First-principles data

Cd3HgTe4 (Cm), (010) surface, 9.2 Å film by LDA => electron affinity (EA) 3.9 eV
NaLiH₄N₂ (010) surface (#43), 10.5 Å film by PBEsol+D3(BJ) => electron affinity (EA) 1.7 eV
wurtzite MgSe (P63mc), (11-20) surface, 8.4 Å film by r²SCAN => electron affinity (EA) 3.1 eV
GeSiO₄ (100) surface (#4), 13.2 Å film by RPBE => electron affinity (EA) 4.9 eV
CuGaSSe (010) surface (#9), 3.8 Å film by PBE => electron affinity (EA) 3.6 eV
MgZnO2 (R3m), (11-20) surface, 4.8 Å film by PBEsol => electron affinity (EA) 3.5 eV
GaAlN2 (R3m), (11-20) surface, 4.7 Å film by r²SCAN => electron affinity (EA) 3.7 eV
AlSe (C2/m), sheet, 5 layers by HSE06@PBE => electron affinity (EA) 3.3 eV
fluorite CdF₂ (111) surface, 6.3 Å film by HSE06@PBE => electron affinity (EA) 4.8 eV; vs measured: CdF2 (fluorite, Fm-3m): electron affinity = 4 eV (single crystal, photoemission yield)
TiSiC₂ (112̄0) surface (#186), 6.3 Å film by PBE => electron affinity (EA) 3.3 eV
antifluorite Li₂O (111) surface, 13.2 Å film by PBE+D3(BJ) => electron affinity (EA) 1.0 eV
GaAlNP (112̄0) surface (#156), 8.7 Å film by HSEsol => electron affinity (EA) 3.8 eV
Ge₃H, 2D form by PBE => electron affinity (EA) 4.3 eV
WSSe (#164), 2D form, 1 layer by LDA (remark: doubtful) => electron affinity (EA) 4.2 eV
ThSiO₄, film, in (110) orientation,, about 13 Å thick, with S for the outermost O by HSE06 => electron affinity (EA) 3.2 eV
Al₂Si₂O₇ (001) surface (#15), 13.2 Å film by PBEsol => electron affinity (EA) 2.1 eV
GaAl₂AsSb₂ (100) surface (#44), 8.5 Å film by r²SCAN+D3(BJ) => electron affinity (EA) 4.1 eV
SnBeS2 (Cm), sheet, 4 layers by PBE+D3(BJ) (remark: doubtful) => electron affinity (EA) 4.7 eV
NaNbO3 (R3c), (11-20) surface, 8.1 Å film by LDA => electron affinity (EA) 4.6 eV
Cd₂AsCl (112̄0) surface (#160), 4.4 Å film by PBE+D3(BJ) => electron affinity (EA) 3.5 eV
α-GeTe (R3m), (11-20) surface, 10.4 Å film by PW91 => electron affinity (EA) 4.3 eV; vs measured: GeTe (R3m): electron affinity = 4.2 eV (2e+20 carriers per cm³, from Al-Al2O3-GeTe junction, tunnelling)
ilmenite CdSnO₃ (0001) surface (#148), 15.0 Å film by PBEsol => electron affinity (EA) 4.9 eV
Sr₂Ca₂SiGe (100) surface (#31), 7.4 Å film by PBE => electron affinity (EA) 2.9 eV
indium arsenide InAs, film, in (110) orientation,, about 9 Å thick, with Sb for the outermost As by PBE => electron affinity (EA) 3.8 eV